Experiment gives Mg2SiO4 (Pnma) a band gap of 8.8 eV (forsterite, olivine, approximate). According to DFT (r2SCAN), α-Mg2SiO4 has a theoretical least direct gap of 5.66 eV.
According to DFT-PBE, TlSbBr4 [P2/c, monoclinic] has a theoretical least direct gap of 2.24 eV.
According to hybrid DFT (HSE06), VOICl6 [P-1, triclinic] has a theoretical least direct gap of 2.53 eV.
According to hybrid DFT (HSE06), CsRbPt [Pnma, orthorhombic] has a theoretical least direct gap of 2.41 eV.
At the DFT (r2SCAN) level, Li4CuCl5 [P4/nmm, tetragonal] shows a theoretical least direct gap of 2.17 eV.
When HfO2 (phase not stated) is measured, the smallest direct gap is 5.9 eV. According to hybrid DFT (HSE06), tetragonal HfO2 has a theoretical least direct gap of 6.43 eV.
At the hybrid DFT (HSE06) level, Cd2AsP3 [Pc] shows a theoretical least direct gap of 2.37 eV.
At the hybrid DFT (HSE06) level, CsAgSe [P4/nmm, tetragonal] shows a theoretical least direct gap of 1.67 eV.